Computed values

Q: What does r²SCAN+U shifted to the HSE06 gap give for F6 Fe1 In1 (No. 148)?
A: The refractive index for 589 nm light polarised normal to the c axis is 1.53 and the index of refraction along c at a wavelength of 589 nm is 1.54.

Task: estimate the r²SCAN+rVV10 shifted to the HSE06 gap result for SnBr2 (P63/m).
Answer: refractive index for 589 nm light polarised normal to the c axis 2.45 and index of refraction along c at a wavelength of 589 nm 2.58

Task: estimate the r²SCAN+rVV10 shifted to the HSE06 gap result for Ag2 Ba1 Cl8 (No. 97).
Answer: refractive index for 589 nm light polarised normal to the c axis 2.44 and index of refraction along c at a wavelength of 589 nm 3.27

Q: What does r²SCAN shifted to the HSE06 gap give for Ag1 S3 Ta1 (No. 62)?
A: The n (E ∥ a, λ = 589 nm) is 2.82, the real part of the refractive index for E ∥ b at 589 nm is 3.09 and the index of refraction along c at a wavelength of 589 nm is 3.21.